Calculated properties

TeS₂ (tellurium disulfide) (space group P6₃/mmc); r2SCAN (remark: doubtful: it includes the strain energy of another functional's geometry); energy relative to the P212121 structure: 219.1 meV/atom
alpha-UO3 (space group P-3m1); LDA+U; energy relative to the P212121 structure: 55.15 meV/atom